Calculated properties

MgF2 (Pbcn), Bi substituting for Mg, 1 in 8 by AM05 → total magnetic moment per cell 0.999 μB, largest single-site spin moment (m_max) 0.547 μB
GeAs2Te4 (R-3m), Fe substituting for Ge, 25% Fe by LDA+U → total magnetic moment per cell 4 μB, largest single-site spin moment (m_max) 3.393 μB
tetragonal AgCsCl2, neutral interstitial Cu, 32-atom cell by r2SCAN (remark: doubtful) → total magnetic moment per cell 0.498 μB, largest single-site spin moment (m_max) 0.028 μB
CoNaK2N6O12 (Fm-3), neutral missing K atom, 44-atom cell by PBEsol+U → total magnetic moment per cell 1.002 μB, largest single-site spin moment (m_max) 0.040 μB
chalcopyrite zinc tin arsenide (I-42d), Fe-for-Sn substitution, 1 in 10 by LDA (remark: doubtful: the moment doesn't fit the electron count, so bands are partly filled on this k-mesh) → total magnetic moment per cell 3.761 μB, largest single-site spin moment (m_max) 2.846 μB
L12 Pt3Cr, Sb-for-Cr substitution, 1 in 8 by r2SCAN+rVV10 (remark: doubtful) → total magnetic moment per cell 22.26 μB
titanium manganese oxide (TiMnO4) (I-4m2), vanadium-for-Mn substitution, 1 in 5 by AM05 → total magnetic moment per cell 12.99 μB, largest single-site spin moment (m_max) 2.861 μB
ordered Ga0.4Al0.6N (Imm2), Cd-for-Al substitution (site 2 of 2), 1 in 15 by r2SCAN+rVV10 → total magnetic moment per cell 1 μB, largest single-site spin moment (m_max) 0.148 μB